| Formula | Case | Method | Remark | Result |
|---|---|---|---|---|
| SiO2(101) (α-cristobalite, single SiOH: 4.9 nm⁻²) | C atom (in a molecule with no bond to the surface; bonded to 3 H and C; C-C 1.51 Å; one of 3 alike) of intact adsorbed Zr(NEtMe)4, adsorbate coverage of 0.61 per nm² | HSE06 ΔSCF on r2SCAN+rVV10 geometries | not checked against measurements; at best metastable, as a reacted form is lower | C 1s binding energy shift vs. C bonded to 3 H and C in gas-phase TEMAZ -0.18 eV |
| 4H-SiC(11-20)/SiO2 interface structure | C atom (bonded to 3 Si at 1.77 to 1.78 Å; 2.0 Å from the defect's centre; 5.3 Å into the 4H-SiC from the interface) at a Si vacancy (charge -3; spin moment 1 μB; 5.3 Å into the 4H-SiC from the interface) in a stack | r2SCAN ΔSCF on HSE06 geometries | atoms' shifts narrowly missed their lab check; one small model of the interface; the mean of any spin-split line | C 1s BE shift (reference: mean peak position inside defect-free 4H-SiC) -3.04 eV |
| OH-terminated amorphous Al2O3 (7.2 OH nm⁻²) | C atom (bonded to 3 C and Hf; one of 2 alike) of intact adsorbed Hf(MeCp)2Me(OMe), adsorbate coverage of 0.45 per nm² | HSE06 ΔSCF on r2SCAN+rVV10 geometries | not checked against measurements; one small patch, and a learned potential made the glass; the surface is metastable, as it has a lower form; a bond of the surface opens | core-level C 1s binding-energy shift (relative to C bonded to 3 C and Hf in gaseous Hf(MeCp)2Me(OMe)) -0.42 eV |
| hydroxylated monoclinic HfO2(-111), with 2.3 terminal OH and 2.3 bridging OH per nm² | C atom (bonded to 2 C and 2 Co) of intact adsorbed dicobalt hexacarbonyl tert-butylacetylene, coverage 0.76 per nm² | PBEsol ΔSCF on r2SCAN+rVV10 geometries | not checked against measurements; less sure, as electrons probably drifted into a level that the hole pulls down | core-level C 1s binding-energy shift (relative to C bonded to 2 C and 2 Co in gaseous CCTBA) -0.23 eV |